Simulation summary

We ran r2SCAN on the (10-10) surface of ThPtIn (space group P-62m) (ending in Th over Pt) and found that its work function Φ is 3.19 eV.

When Cl on O's site in TiGe2O6 (space group C2/c) (site 8f at 0.13 0.48 0.94) is calculated with r²SCAN with HSE06 band edges (remark: further charges may be stable), the unpaired-electron count n_unp at a net charge of +1 is 0.00, the unpaired-electron count n_unp at a net charge of 0 is 1 and the unpaired-electron count n_unp at a net charge of -1 is 0.00.

We ran r²SCAN with HSE06 band edges on a vanadium interstitial in zircon-type LaVO₄ (in the growth regime where the defect forms most readily) and found that its formation energy with the Fermi level at midgap is -0.82 eV.

We ran r2SCAN on a (100) slab of åkermanite (Ca₂MgSi₂O₇) (terminated by O over Ca) and found that its surface energy γ is 1.42 J/m2.

When antisite Sb on the Cd sublattice in chalcopyrite CdSiSb₂ is calculated with r²SCAN+rVV10 with HSE06 band edges (remark: further charges may be stable), the emission bandwidth at 300 K for hole capture by a center of charge -1 is 0.22 eV.

When Cl on O's site next to Mg on Cu's site in Cu2O (space group Pn-3m) is calculated with HSE06 (remark: Cl_O–Mg_Cu(0) can rearrange into a lower defect; Cl_O–Mg_Cu can rearrange into a lower defect), the spin magnetic moment in the 0 charge state is 0 Bohr magnetons.

When a (011) slab of Ba₂SiP₂ (space group P2₁/c) (terminated by Ba over BaP, from the bulk band edges) is calculated with r²SCAN+rVV10, the ionization potential is 2.11 eV.

When a H interstitial defect in FeOCl-type TiNBr is calculated with DD-RSH-CAM, the (0/+) donor level above the valence band is 2.18 eV and the (0/+) donor level below the conduction band is 0.01 eV.

We ran r²SCAN+rVV10 on the (110) surface of Ca4GeSe5 (space group I4) (ending in GeSe over CaSe, from the bulk band edges) and found that its ionization potential is 5.76 eV.

When the (011) surface of C10H20CaN2O8S2 (space group P-1) (ending in O over 2 H, from the bulk band edges) is calculated with HSE06, the ionization potential is 7.71 eV.

When a (01-18) slab of ordered Mg₀.₅Hg₀.₅Te (space group R3m) (terminated by MgTe (out of MgHgTe₂) over MgHgTe₂, from the bulk band edges) is calculated with r²SCAN+rVV10, the E_vac − E_CBM is 5.02 eV.

When La incorporated on the Ba sublattice in BaCuSeF (space group P4/nmm) is calculated with r²SCAN with HSE06 band edges (remark: further charges may be stable), the unpaired-electron count n_unp at a net charge of +1 is 0.00 and the unpaired-electron count n_unp at a net charge of 0 is 1.

We ran HSE06 on the (010) surface of orthorhombic SrPbO3 (space group Pnma) (ending in half a plane of O over SrO, from the bulk band edges) and found that its E_vac − E_CBM is 4.87 eV.

We ran r2SCAN on a neutral Zr monovacancy in CrB-type ZrSi (Zr-rich) and found that its ΔEf without atomic relaxation is 4.05 eV and its change in total magnetization is 0.0 Bohr magnetons.

When the (101) surface of Ti2VO6 (space group P42/mnm) (ending in half a plane of V over O) is calculated with r²SCAN+U, the Δz of surface V (positive away from the slab center) is -0.35 Å.

When antisite Ge on the Mg sublattice in MgGeN₂ (space group Cm) (site at 0 0 0, multiplicity 2, Wyckoff letter a) is calculated with DD-RSH-CAM (remark: further charges may be stable), the (+/2+) double donor level above the valence band is 3.02 eV and the (+/2+) double donor level below the conduction band is 0.37 eV.

We ran HSE06 on a (112) slab of Ba₃TiO₅ (space group I4/mcm) (terminated by half a plane of Ba over O, from the bulk band edges) and found that its ionization potential is 3.23 eV.

We ran r²SCAN+rVV10 with HSE06 band edges on N on O's site in ScOCl (space group Pmmn) (in the growth that favours it most) and found that its formation energy with the Fermi level at midgap is 1.21 eV.

We ran r²SCAN with HSE06 band edges on an Ag monovacancy in AgZnVO₄ (space group I-4) (remark: further charges may be stable) and found that its unpaired-electron count n_unp at a net charge of 0 is 1 and its unpaired-electron count n_unp at a net charge of -1 is 0.00.

When a (001) slab of MgSnSb₂ (space group I-42d) (terminated by half a plane of Sb over MgSn) is calculated with r²SCAN+rVV10, the computed energy gap at the surface is 0.58 eV.

When antisite Mg on the Y sublattice in Y₂MgSe₄ spinel is calculated with r²SCAN+rVV10 with HSE06 band edges (remark: further charges may be stable), the (−/0) acceptor level above the valence band is 0.43 eV and the (−/0) acceptor level below the conduction band is 1.74 eV.

When O incorporated on the F sublattice in K₂GeF₆ (space group P-3m1) is calculated with HSE06, the (+/2+) double donor level above the valence band is 0.84 eV, the (+/2+) double donor level below the conduction band is 7.90 eV, the (0/+) donor level above the valence band is 1.96 eV, the (0/+) donor level below the conduction band is 6.78 eV, the (−/0) acceptor level above the valence band is 4.83 eV and the (−/0) acceptor level below the conduction band is 3.91 eV.

We ran r²SCAN with HSE06 band edges on F incorporated on the O sublattice in cubic BaZrO₃ (in the growth regime where the defect forms most readily) (remark: further charges may be stable) and found that its formation energy in the +1 charge state with the Fermi level at the valence band maximum is -3.71 eV and its formation energy in the 0 charge state with the Fermi level at the valence band maximum is 0.97 eV.

We ran HSE06 on N on Se's site next to a vacancy of Se in 2H-WSe2 (space group P63/mmc) and found that its (0/+) donor level above the valence band is 0.50 eV, its (0/+) donor level below the conduction band is 0.94 eV, its (−/0) acceptor level above the valence band is 1.01 eV and its (−/0) acceptor level below the conduction band is 0.44 eV.